Calculated properties

Nb4AlC2As [P-6m2]
functional: MS2
N(E) within ~0.2 eV of EF: 0.368 states/eV per atom

TaNb5 [Cmmm]
functional: HISS
lowest optical phonon frequency at Γ (imaginary shown as negative): 110.2 cm-1

GaAlNAs [P2221], +1% biaxial strain in the (010) plane
functional: DFT-r2SCAN
remark: doubtful: the average over energy may be far from the value at the Fermi level itself, and can even change the other way
N(E) within ~0.2 eV of EF: 0.139 states/eV per atom

A-La2O3, +3.6% shear strain between [0001] and [11-20]
functional: vdW-DF3-opt2
E_strained − E_unstrained: 4.251 meV atom⁻¹
shear stress: 2.311 GPa

In5Al2P4As3 [R3m], +0.8% biaxial strain in the (0001) plane
functional: DFT-HSE06
remark: without LO-TO splitting
highest Γ-point phonon frequency: 438 cm-1

Nb2Mn3Ge [R-3m]
functional: DFT-PBEsol
formation energy: -0.31 eV/atom

thortveitite-type Sc2Si2O7, -3% biaxial strain in the (100) plane
functional: DFT-r2SCAN
static εr: 9.7

CaZn2SO6 [R-3]
functional: DFT-PBEsol
atomic volume: 11.0 Å³/atom